compound	system	theory	remark	quadrupole coupling C_Q of ⁷¹Ga [MHz]
amorphous InGaZnO4 (cooled at 270 K/ps)	Ga atom (bonded to 4 O; 3.51 Å from the defect) at interstitial H (charge -1; as a hydroxyl; nearest metals Ga at 2.5 Å, Ga at 2.6 Å, Zn at 2.6 Å, In at 2.7 Å and Ga at 2.8 Å)	LAK on r2SCAN geometries	such values missed their lab check; a learned potential made the glass; it may ionize in a larger cell; metals trap two of the electrons, and in HSE06 such forms are almost never as stable as charge +1; includes a lasting rearrangement of the glass; the sign means little, as η is near 1	18.3